DFT results

clean m-HfO$_2$(001), surface Hf atom (bonded to 5 O, and to O of the adsorbate; 0.9 Å below the adsorbate-free surface's top heavy atom) beside intact adsorbed hexafluoroacetylacetone (enol), surface coverage 0.95 nm⁻²
functional: r2SCAN on r2SCAN+rVV10 geometries
remark: the surface is metastable, as it has a lower form; at best metastable, as a reacted form is lower; a bond of the surface opens
ground-state QTAIM charge of Hf: 2.65 e
Bader charge on core-ionised Hf, counting the hole's positive charge: 2.78 e